Computed values

r2SCAN+D3(BJ)+SOC run on SrAsH (space group P2_1/m, No. 11), (110)-oriented surface, 6.3 Å film finished: electron affinity = 2.3 eV
DFT (LDA) run on Zn3SeTe2 (space group Cc, No. 9), (010)-oriented surface, 6.3 Å film finished: electron affinity = 3.7 eV
PBEsol+D3 run on InAl4As3Sb2 (space group Imm2, No. 44), (100)-oriented surface, 8.4 Å film finished: electron affinity = 4.0 eV
DFT-r2SCAN run on CaBi2O4 (space group C2/m), (001) surface, 6.1 Å film finished: electron affinity = 3.0 eV
optPBE-vdW run on FrPbBi (space group Imm2), (010) surface, 10.8 Å film finished: electron affinity = 3.2 eV
DFT (LDA) run on Li2TaO3 (space group C2/m), (010) surface, 8.8 Å film finished: electron affinity = 3.0 eV
HISS run on Cs2PaF7 (space group C2/c, No. 15), (001)-oriented surface, 3.5 Å film finished: electron affinity = 2.1 eV
DFT-PBEsol run on CaZnAs (space group C2/m, No. 12), (001)-oriented surface, 12.7 Å film finished: electron affinity = 2.7 eV
r2SCAN+D3(BJ) run on HfSeH2 (space group R-3m, No. 166), sheet, 1 layer finished: electron affinity = 4.7 eV
HSE12s run on W2Mo3S2Se8 (space group Cm, No. 8), sheet, 1 layer finished: electron affinity = 3.9 eV
DFT-PBEsol run on BaSr3S4 (space group P4/mmm), (110) surface, 6.1 Å film finished: electron affinity = 1.9 eV
r2SCAN+rVV10 run on ZrS2, sheet finished: electron affinity = 5.3 eV
DFT-HSE06 run on Ga3AlPSb3, (11-20) film, about 8 Å thick (on the ordered crystal's own axes), with Bi for the outermost Sb finished: electron affinity = 3.5 eV
HSE12s run on YMoN3 (space group Pmc21), (010) surface, 11.8 Å film finished: electron affinity = 3.6 eV
PBEsol+D3(BJ) run on SrSbAsO6 (space group P312, No. 149), (11-20)-oriented surface, 7.7 Å film finished: electron affinity = 4.7 eV
DFT-HSE06 run on Pt2SSe3, sheet finished: electron affinity = 4.2 eV
DFT-HSE06 run on BiIn3S6 (space group P2_1/m, No. 11), (010)-oriented surface, 5.8 Å film finished: electron affinity = 4.6 eV
DFT-PBEsol run on HgSbTeI (space group Cm, No. 8), (010)-oriented surface, 4.2 Å film finished: electron affinity = 3.6 eV
DFT-PBEsol run on Cs2KIrF6 (space group Fm-3m, No. 225), (110)-oriented surface, 9.6 Å film finished: electron affinity = 1.9 eV
rVV10 run on TiSnPt2Se8 (space group Cm, No. 8), sheet, 1 layer finished: electron affinity = 4.9 eV
DFT-PBEsol run on CdSbO2Cl (space group P21/m), (110) surface, 9.9 Å film finished: electron affinity = 3.8 eV
DFT (LDA) run on In3GaP2Sb2 (space group R3m), (11-20) surface, 4.3 Å film finished: electron affinity = 3.9 eV
DFT-r2SCAN run on CuGeAsS (space group R3m, No. 160), (11-20)-oriented surface, 7.6 Å film finished: electron affinity = 4.7 eV
WC run on SrNi2ZnF8 (space group Cmmm, No. 65), (010)-oriented surface, 10.5 Å film finished: electron affinity = 5.1 eV
DFT (LDA) run on SrW2O6 (space group C2/m), (010) surface, 17.6 Å film finished: electron affinity = 5.0 eV
DFT-HSE06 run on Hf2ZrS4Se2, sheet finished: electron affinity = 4.9 eV
DFT-r2SCAN run on Rb2PdF3Br (space group Amm2, No. 38), (110)-oriented surface, 9.0 Å film (remark: doubtful: the cells may differ in a second way, such as a distortion that only some of them made, so their differences needn't come from the stated change) finished: electron affinity = 3.4 eV
r2SCAN+D3(BJ) run on TiCl2 (space group C2/m), sheet, 2 layers finished: electron affinity = 4.4 eV
HISS+SOC run on BaMgF4 (space group Cmcm, No. 63), (010)-oriented surface, 14.4 Å film finished: electron affinity = 0.9 eV
HSEsol run on PbSn5Te6 (space group C2/m), (010) surface, 13.4 Å film finished: electron affinity = 4.0 eV
DFT (LDA) run on GaN, (110) film, about 8 Å thick, with Al for the outermost Ga finished: electron affinity = 4.6 eV
SG4 run on BeCd2O3 (space group Cmc21), (110) surface, 15.0 Å film finished: electron affinity = 4.8 eV